First-principles data

## Fe5Pt4Pd(1 1 0) surface (P4/mmm, no. 123), 7.6 Å film
DFT-r2SCAN results
surface energy: 2.25 J/m2

## ordered Ga0.75Al0.25As0.5Sb0.5(0 1 0) surface (Cm, no. 8), 8.4 Å film
DFT-r2SCAN results
surface energy: 0.57 J/m2

## Sc4NS (C2/m), (010) surface, 8.4 Å film
DFT-HSE06 results
remark: doubtful: it includes the strain energy of another functional's geometry
surface energy: 1.51 J/m2

## Cs3Te2Se2(1 1 0) surface (P-1, no. 2), 13.1 Å film
DFT-PBEsol results
surface energy: 0.13 J/m2

## Sc2AsSb (P4/mmm), (110) surface, 8.4 Å film
HISS+SOC results
remark: doubtful: it includes the strain energy of another functional's geometry
surface energy: 0.60 J/m2

## BaSr2Au6 (P6/mmm), (10-10) surface, 7.1 Å film
DFT-r2SCAN results
surface energy: 0.81 J/m2

## Ca2VIr3(10-10) surface (P63/mmc, no. 194), 4.7 Å film
vdW-DF-cx results
remark: doubtful: it includes the strain energy of another functional's geometry
surface energy: 2.08 J/m2

## YbFe4Ge2(1 0 0) surface (P42/mnm, no. 136), 7.1 Å film
PBEsol+SOC results
surface energy: 1.91 J/m2

## BaN3Cl(0 1 0) surface (P21/m, no. 11), 4.4 Å film
HISS results
remark: doubtful: it includes the strain energy of another functional's geometry
surface energy: 0.23 J/m2

## YWN2 (Pnma), (001) surface, 15.6 Å film
DFT-PBEsol results
surface energy: 2.43 J/m2

## CuSe2(0001) surface (P63/mmc, no. 194), 9.7 Å film
DFT (LDA) results
remark: doubtful: it includes the strain energy of another functional's geometry
surface energy: 0.79 J/m2

## Sr2Cu6As5(1 0 1) surface (I4/mmm, no. 139), 8.2 Å film
r2SCAN+rVV10+SOC results
remark: doubtful: it includes the strain energy of another functional's geometry
surface energy: 0.89 J/m2

## Mg3La(0001) surface (P63/mmc, no. 194), 5.2 Å film
DFT-HSE06 results
remark: doubtful: it includes the strain energy of another functional's geometry
surface energy: 0.80 J/m2

## TiPt(0 1 0) surface (Pnma, no. 62), 8.9 Å film
DFT-PBEsol results
surface energy: 2.25 J/m2

## BaZn2Al5(1 0 0) surface (Immm, no. 71), 10.6 Å film
r2SCAN+SOC results
surface energy: 0.69 J/m2

## Nb2AuC (R3m), (11-20) surface, 9.4 Å film
optPBE-vdW results
remark: doubtful: it includes the strain energy of another functional's geometry
surface energy: 2.35 J/m2